Simulation summary

the thermal ALD cycle for CoSi<sub>2</sub> on the Si-terminated (111) face of CoSi<sub>2</sub> (first half-cycle Co(acac)3, second half-cycle SiH<sub>2</sub>I<sub>2</sub>) (doses: 10 Pa for 2 s then 100 Pa for 10 s, with 5 s purges, acac: acetylacetonate) was studied in a mean-field microkinetic model on optB88-vdW//rev-vdW-DF2 (worse than guessing on published processes) (remark: this model missed its lab check; growth from the precursor alone may be false; the model has no sink for the precursor's carbon, so any that stays limits growth; no growth of CoSi2, with solid C favoured; that may be false, as this functional puts deposition too far uphill; not yet steady), where its net growth per cycle (GPC) of Co at 200 °C equals 0.00 atoms/nm² and its net growth per cycle (GPC) of Si at 200 °C equals 0.00 atoms/nm². Within r²SCAN-D4//ωB97X-D3(BJ), the gas-phase dissociation NMe3 → CH2NMe2 + H (parent molecule: trimethylamine) (remark: not checked against measurements) is found to have a bond strength (BDE, 0 K) of 3.69 eV.